Task: estimate the MGGAC result for Sc₂Ni₁₁AuIn₂ (I4/mmm, No. 139).
Answer: magnetic moment per atom 0.14 μ_B/atom

Task: estimate the r²SCAN result for U₂N₂Te (I4/mmm, No. 139) ([100], [001] shear strain component = +5.4%).
Answer: magnetic moment per atom 0.80 μ_B/atom

In experiments on Ba2FeMoO6 (Fm-3m), the saturation moment per atom is 0.3 μB (double perovskite, polycrystal, high-field value, low temperature, SQUID magnetometry).
Q: What does GGA-PBEsol give for cubic double perovskite barium ferromolybdate?
A: The magnetic moment per atom is 0.40 μ_B/atom.

Task: estimate the HSE result for MnV₂B₄ (Immm, No. 71) (with the lattice vectors of MnFe₂B₄).
Answer: magnetic moment per atom 0.36 μ_B/atom

Q: What does BEEF-vdW give for Ni₆Mn₅Fe (C2/m, No. 12) (remark: doubtful)?
A: The magnetic moment per atom is 0.90 μ_B/atom.

Task: estimate the MS1 result for YMnCuAs₂ (I-4m2, No. 119) (remark: not the ground state).
Answer: magnetic moment per atom 0.70 μ_B/atom

Q: What does SCAN0 give for RbFeSe₂ (C2/c, No. 15)?
A: The magnetic moment per atom is 0.00 μ_B/atom.

Q: What does DFT-LDA give for SrMg₂NiF₈ (P2/m, No. 10) (120-degree spiral spin configuration)?
A: The magnetic moment per atom is 0.00 μ_B/atom.